germanium, Co substitutional, at the measured lattice, charge -1, spin 1, about C3v symmetry, nucleus: Ge with 1 Co at 2.39 Å and 3 Ge at 2.44 to 2.46 Å, 2.39 Å from the atom with the most spin | r2SCAN on HSE06 geometries (remark: sensitive to the k-mesh; rough, as it's sensitive to the k-mesh; the isotropic part lacks core polarization) | isotropic component of the germanium-73 hyperfine tensor: 5.45 MHz | anisotropic ⁷³Ge hyperfine coupling constant b (A∥ = a + 2b): 2.97 MHz